* Ti2MoHg in Fm-3m, (331) surface: r²SCAN+rVV10 surface energy 2.32 J/m²
* LiInHfTeSe6 in C2: r²SCAN+rVV10 formation energy -0.83 eV per atom
* CuScTi2S6 in P312: r²SCAN bulk modulus 64 GPa
* Mo4InB4 in Pmmn: r²SCAN magnetic moment 0.00 μB per atom
* (102) Hf3C2 surface in Fddd: r²SCAN work function 3.27 eV
* MgFe2Ir4Be in I41/amd, (110) surface: r²SCAN surface energy 2.48 J/m²
* cadmium diphosphide in Pna21: r²SCAN+rVV10 formation energy -0.18 eV per atom
* Heusler Ni2ZnGe: HSE volume 11.9 Å³ per atom
* Hf19Os25Ga11 in Fmm2: r²SCAN density 16.66 g/cm³, energy above competing phases 3 meV/atom, cohesive energy 7.07 eV/atom, states at Fermi level 0.06 per eV per atom
* MgPt2Si in P63/mmc: r²SCAN formation energy -0.80 eV per atom
* Ca7Ag24CuF48 in Cm: r²SCAN magnetic moment 0.09 μB per atom
* Ta5Ni13Pd2 in Pmmn: r²SCAN calculated band gap 0.00 eV
* Ba4ZnO in Cmcm: r²SCAN largest atomic moment 0.25 μB, magnetisation 0.00 T, size of the spin polarisation at Fermi level 0.00 %
* Ca15Ti15Tc2O48 in P1: r²SCAN magnetisation 0.08 T
* CeZr6Sn16TcO48 in P-31m: r²SCAN density 6.49 g/cm³, energy above competing phases 113 meV/atom, cohesive energy 5.53 eV/atom
* ScTiNiSi2 in Pmmn, (011) surface, no spin: r²SCAN work function 3.86 eV
* K4MgAl2SiO8 in P-4: r²SCAN volume 14.6 Å³ per atom
* Cs4Ta2S11 in Pca21: derived from HSE06, and from the study of self-trapping (r²SCAN+rVV10, with the carrier's self-interaction removed) calculated band gap less the depth of the self-trapped hole's level 1.99 eV
* Ir4Sn5 in P-4c2: r²SCAN volume 20.0 Å³ per atom
* (11-22) Y7CdGa16 surface in P6/mmm: r²SCAN surface energy 1.12 J/m²
* (10-13) Ta4Rh3 surface in P6/mmm: r²SCAN work function 4.20 eV
* Ba6Ga10Al2O23(O2) in C2: r²SCAN bulk modulus 73 GPa
* (021) CaY3CuAu3Si4 surface in Cmcm: r²SCAN surface energy 1.09 J/m²
* HgZn6O7 in R3: HSEsol formation energy -1.37 eV per atom